Crystal & Symmetry & Case & Method & Remark & Result & expt. \\
\hline
C15 MgZn2 & Fd-3m & - & rVV10 & without LO-TO splitting & highest phonon wavenumber at q = 0 (without LO–TO splitting) 264 1/cm & - \\
monoclinic Ga₆AsSb₅ & Cm & - & LDA & - & average volume per atom 26.8 Å^3/atom & - \\
VSnSe4 & - & sheet & PW91 & - & magnetization M 0.15 μB/atom & - \\
orthorhombic Pb₃ZrTi₂O₉ & Pmm2 & - & PBE & doubtful & hole eff. mass (directional harmonic avg.) 0.589 m0 & - \\
monoclinic CoPtNi₂Si₄ & P2₁/m & under biaxial strain of +0.8% in the (001) plane & PBE & - & density of states within about 0.4 eV of the Fermi energy 0.308 states/eV per atom; E_strain 1.516 meV/atom; average in-plane stress (σxx + σyy)/2 (tensile > 0) 2.369 GPa & - \\
orthorhombic W₂MoSi₆ & C222 & - & PET-OMat-S (machine-learned potential) & - & minimum optical phonon frequency ω_min at the Γ point (imaginary modes negative) 141.8 1/cm & - \\
PbSn2Se3 & P-3m1 & -1.5% uniaxial strain along [0001] & SevenNet-l3i5 (machine-learned potential) & - & E_strain 0.666 meV/atom; axial stress under uniaxial loading (tensile positive) -0.490 GPa & - \\
w-BAs & - & - & HSE06@PBE & - & calculated Eg^dir 2.866 eV & BAs (F-43m): smallest direct gap = 4.12 eV (298 K, ellipsometry) \\
cubic TiCoBi & F4̄3m & in the unit cell of ZrCoBi & PBEsol & without LO-TO splitting & highest phonon wavenumber at q = 0 (without LO–TO splitting) 199 1/cm & - \\
Sn4Se5S3 & Cm & +1% biaxial strain in the (010) plane & LAK & - & conduction-band effective mass 0.37 m0 & - \\
Sn4Ge2SeTe5 & P3m1 & - & PBEsol & - & average volume per atom 28.6 Å^3/atom & - \\
orthorhombic Nb₅V₂C₃N₄ & Imm2 & under biaxial strain of +2.4% in the (001) plane & PBE & - & density of states within about 0.4 eV of the Fermi energy 0.573 states/eV per atom & - \\
orthorhombic HfSiO₄ & Cmmm & - & PW91 & - & calculated Eg^dir 1.773 eV & - \\
hexagonal TaWTiN₃ & P6̄2c & - & AM05 & doubtful: it includes the strain energy of another functional's geometry & total energy with respect to the P6̄-ordered phase -11.35 meV/atom & - \\
θ-CuGa₂ & - & under biaxial strain of +1.5% in the (001) plane & PET-OMat-S (machine-learned potential) & without LO-TO splitting & highest phonon wavenumber at q = 0 (without LO–TO splitting) 223 1/cm & - \\
orthorhombic YVCoAu & Amm2 & - & PBEsol & - & density of states within about 0.2 eV of the Fermi energy 0.701 states/eV per atom; mean carrier speed at the Fermi energy 2.314 10⁵ m/s & - \\